Calculated properties

| compound | space group | case | method | remark | result |
|---|---|---|---|---|---|
| PdTl<sub>2</sub>F<sub>6</sub> | Fm-3m | -2.25% strain along the [110] axis, no transverse cell relaxation | r2SCAN | - | strain energy E<sub>s</sub> 0.976 meV per atom; uniaxial stress (+ tensile, − compressive) -0.832 GPa |
| hexagonal-diamond Ge | P63/mmc | +2.4% biaxial strain in the (0001) plane, other dimensions held | PET-OMat-S (machine-learned potential) | - | strain energy E<sub>s</sub> 11.53 meV per atom; mean in-plane normal stress in the tension-positive convention 3.084 GPa |
| BSe | R-3m | -0.8% biaxial strain in the (0001) plane | LDA | - | strain energy E<sub>s</sub> 1.976 meV per atom; mean in-plane normal stress in the tension-positive convention -2.419 GPa |
| ordered Sn<sub>0.5</sub>Ge<sub>0.5</sub>Se<sub>0.75</sub>Te<sub>0.25</sub> | Pm | +4.5% strain along the [010] axis, no transverse cell relaxation | rVV10 | - | strain energy E<sub>s</sub> 10.54 meV per atom; uniaxial stress (+ tensile, − compressive) 2.499 GPa |
| Zn<sub>3</sub>MoO<sub>6</sub> | R3 | biaxial ε<sub>∥</sub> = -1%, (0001) plane | PBEsol | - | strain energy E<sub>s</sub> 1.911 meV per atom; mean in-plane normal stress in the tension-positive convention -2.909 GPa |
| A15 Cr<sub>3</sub>Ge | - | biaxial ε<sub>∥</sub> = -3%, (001) plane | r2SCAN | doubtful | strain energy E<sub>s</sub> 38.60 meV per atom |
| NaAg<sub>4</sub>Cl<sub>5</sub> | I4/mmm | +1.5% uniaxial strain parallel to [001] | GFN1-xTB (tight binding) | - | strain energy E<sub>s</sub> 1.075 meV per atom; uniaxial stress (+ tensile, − compressive) 1.069 GPa |
| ordered Sn<sub>0.5</sub>Ge<sub>0.25</sub>Si<sub>0.25</sub> | Pmm2 | -1.5% uniaxial strain parallel to [010] | GFN1-xTB (tight binding) | - | strain energy E<sub>s</sub> 1.196 meV per atom; uniaxial stress (+ tensile, − compressive) -0.948 GPa |
| Sc<sub>6</sub>CoNi<sub>3</sub>Zn<sub>2</sub> | I4mm | +1.6% biaxial strain in (001), no Poisson relaxation | MACE-MPA-0 (machine-learned potential) | - | strain energy E<sub>s</sub> 5.447 meV per atom; mean in-plane normal stress in the tension-positive convention 3.142 GPa |
| cubic GaN | - | +1.5% uniaxial strain parallel to [111] | LDA | - | strain energy E<sub>s</sub> 2.820 meV per atom; uniaxial stress (+ tensile, − compressive) 5.415 GPa |
| ilmenite-type ZnGeO3 | R-3 | -1.5% biaxial strain in the (11-20) plane | PET-OMat-S (machine-learned potential) | - | strain energy E<sub>s</sub> 4.384 meV per atom; mean in-plane normal stress in the tension-positive convention -4.615 GPa |
| TiAu<sub>2</sub> | I4/mmm | biaxial ε<sub>∥</sub> = -1.2%, (100) plane | MACE-MPA-0 (machine-learned potential) | - | strain energy E<sub>s</sub> 2.822 meV per atom; mean in-plane normal stress in the tension-positive convention -2.084 GPa |
| hexagonal Y<sub>2</sub>O<sub>3</sub> | P-3m1 | biaxial ε<sub>∥</sub> = +2.4%, (0001) plane | r2SCAN | - | strain energy E<sub>s</sub> 13.58 meV per atom; mean in-plane normal stress in the tension-positive convention 6.471 GPa |
| PbCd<sub>3</sub>S<sub>4</sub> | Cm | biaxial ε<sub>∥</sub> = +2%, (100) plane | MACE-MPA-0 (machine-learned potential) | - | strain energy E<sub>s</sub> 3.848 meV per atom; mean in-plane normal stress in the tension-positive convention 1.074 GPa |
| ScRhTe | F-43m | biaxial ε<sub>∥</sub> = +1.5%, (001) plane | PBEsol | - | strain energy E<sub>s</sub> 5.415 meV per atom; mean in-plane normal stress in the tension-positive convention 2.799 GPa |
| Cd2Zn3S3Se2 | Imm2 | +2% biaxial strain in the (010) plane | PBEsol | - | strain energy E<sub>s</sub> 6.284 meV per atom; mean in-plane normal stress in the tension-positive convention 2.217 GPa |
| Cs<sub>2</sub>CdS<sub>2</sub> | Ibam | biaxial ε<sub>∥</sub> = +0.8%, (010) plane | r2SCAN | - | strain energy E<sub>s</sub> 0.574 meV per atom; mean in-plane normal stress in the tension-positive convention 0.321 GPa |
| ordered Sc<sub>0.25</sub>In<sub>0.25</sub>Al<sub>0.5</sub>N | P2/m | biaxial ε<sub>∥</sub> = +1%, (001) plane | OFR2 | - | strain energy E<sub>s</sub> 3.119 meV per atom; mean in-plane normal stress in the tension-positive convention 5.133 GPa |
| SrAg2S2 | I41/amd | +2% uniaxial strain along [110] | r2SCAN | - | strain energy E<sub>s</sub> 0.993 meV per atom; uniaxial stress (+ tensile, − compressive) 0.664 GPa |
| PbSiGe<sub>6</sub> | I-4 | +3% biaxial strain in (001), no Poisson relaxation | PET-OMAD-S (machine-learned potential) | - | strain energy E<sub>s</sub> 16.55 meV per atom; mean in-plane normal stress in the tension-positive convention 3.420 GPa |
| MoSiGe | P3212 | +1.5% biaxial strain in the (0001) plane | r2SCAN | - | strain energy E<sub>s</sub> 7.038 meV per atom; mean in-plane normal stress in the tension-positive convention 5.143 GPa |
| SrAl2S4 | I422 | -0.8% biaxial strain in the (110) plane | PBEsol | - | strain energy E<sub>s</sub> 0.904 meV per atom; mean in-plane normal stress in the tension-positive convention -0.805 GPa |
| MgCdS2 | P-4m2 | -2.4% biaxial strain in the (001) plane | BLYP | - | strain energy E<sub>s</sub> 5.434 meV per atom; mean in-plane normal stress in the tension-positive convention -1.364 GPa |
| HgZn5S4Te2 | R3 | +1.5% shear strain between [11-20] and [0001] | Stillinger-Weber (force field) | - | strain energy E<sub>s</sub> 0.469 meV per atom; shear stress σ<sub>s</sub> 0.419 GPa |
| γ-InSe | R3m | -3% uniaxial strain along [1-100] | r²SCAN+D3(BJ) | - | strain energy E<sub>s</sub> 5.073 meV per atom; uniaxial stress (+ tensile, − compressive) -1.816 GPa |
| B<sub>2</sub>NP | I-42d | +2% strain along the [100] axis, no transverse cell relaxation | r2SCAN | - | strain energy E<sub>s</sub> 5.180 meV per atom; uniaxial stress (+ tensile, − compressive) 9.975 GPa |
| ordered Ba<sub>0.5</sub>Ca<sub>0.5</sub>Sr<sub>2</sub>InO | I4/mmm | applied [001]–[100] shear of +3.38% | MACE-MPA-0 (machine-learned potential) | - | strain energy E<sub>s</sub> 3.368 meV per atom; shear stress σ<sub>s</sub> 1.112 GPa |
| 2H-SnS<sub>2</sub> | P-3m1 | biaxial ε<sub>∥</sub> = +0.8%, (10-10) plane | r²SCAN+D3(BJ) | - | strain energy E<sub>s</sub> 0.756 meV per atom; mean in-plane normal stress in the tension-positive convention 0.645 GPa |
| SiO<sub>2</sub> | C2 | +1.5% strain along the [100] axis, no transverse cell relaxation | r2SCAN | - | strain energy E<sub>s</sub> 1.151 meV per atom; uniaxial stress (+ tensile, − compressive) 1.470 GPa |
| TaMo<sub>5</sub> | P2/m | -1% uniaxial strain parallel to [100] | CHGNet 0.3.0 (machine-learned potential) | - | strain energy E<sub>s</sub> 0.501 meV per atom; uniaxial stress (+ tensile, − compressive) -0.938 GPa |
| kesterite Cu<sub>2</sub>ZnSnS<sub>4</sub> | - | +2.4% biaxial strain in (001), no Poisson relaxation | PBEsol+D3(BJ) | - | strain energy E<sub>s</sub> 12.30 meV per atom; mean in-plane normal stress in the tension-positive convention 4.166 GPa |
| MgGeN<sub>2</sub> | R-3m | biaxial ε<sub>∥</sub> = -2%, (10-10) plane | PBEsol | - | strain energy E<sub>s</sub> 11.45 meV per atom; mean in-plane normal stress in the tension-positive convention -9.961 GPa |